DFT results

* ordered In0.5Ga0.5P0.5Sb0.5 in #156, nitrogen dopant on a phosphorus site (N_P) (next to 1 Ga and 3 In), 1 out of 8: GGA-PBEsol substitution energy 1.09 eV
* ordered MoSSe0.5Te0.5 in #156, antimony dopant on a selenium site (Sb_Se), 1 out of 4: LDA (remark: doubtful: it includes the strain energy of another functional's geometry) substitution energy 1.63 eV
* InAu2Bi in #187, aluminum dopant on an indium site (Al_In), 1 out of 8: GGA-PBEsol (remark: doubtful) substitution energy 0.10 eV
* ThAu in #63, zirconium dopant on a thorium site (Zr_Th), 1 out of 12: PET-OMat-S (machine-learned potential) substitution energy 0.50 eV
* YCo2B2 in I4/mmm, Mn substituting for Co, 1 in 10: MACE-MPA-0 (machine-learned potential) substitution energy 0.54 eV
* ordered InSb0.5As0.5 in #115, magnesium dopant on an indium site (Mg_In), 1 out of 16: LDA (remark: doubtful: the cell isn't fully relaxed) substitution energy -0.10 eV
* ordered MoS1.5Se0.5 in #164, bismuth dopant on a selenium site (Bi_Se), 1 out of 6: LDA (remark: doubtful: it includes the strain energy of another functional's geometry) substitution energy 2.08 eV
* ordered Sc0.6In0.4N in #12, zinc dopant on an indium site (Zn_In), 1 out of 6: WC (remark: doubtful: it includes the strain energy of another functional's geometry) substitution energy 0.57 eV
* ordered In0.5Ga0.5Se0.75Te0.25 in #156, silicon dopant on a gallium site (Si_Ga) (next to 1 In and 3 Se), 1 out of 8: PET-OMat-S+D3(BJ) (machine-learned potential) substitution energy 1.33 eV
* TiSnS3Se in #156, bismuth dopant on a tin site (Bi_Sn), 1 out of 4: MACE-MPA-0+D3(BJ) (machine-learned potential) substitution energy 1.27 eV
* ordered W0.25Mo0.75S2 in #25, selenium dopant on a sulfur site (Se_S) (site 1 of 4), 1 out of 16: LDA (remark: doubtful: it includes the strain energy of another functional's geometry) substitution energy 0.89 eV
* PtPdSi2 in #31, zinc dopant on a silicon site (Zn_Si) (site 1 of 2), 1 out of 16: PET-MAD-S 1.6 (machine-learned potential) substitution energy -0.28 eV